Computed values

Compound; Case; Method; Remark; min. Si-O bond distance [Å]; Longest Si–O bond length [Å]; Length of the Si-O bond to the adsorbed species [Å]
dehydrated amorphous SiO2 with strained, exposed Si sites and 1.4 free OH/nm²; "surface Si atom (bonded to 4 O, and to O of the adsorbate; 0.8 Å below the adsorbate-free surface's top heavy atom) beside intact adsorbed Hf(MeCp)2Me(OMe), adsorption density 0.69 nm⁻²"; r2SCAN+rVV10; "one small patch, and a learned potential made the glass; the surface is metastable, as it has a lower form"; 1.67; 1.97; 1.70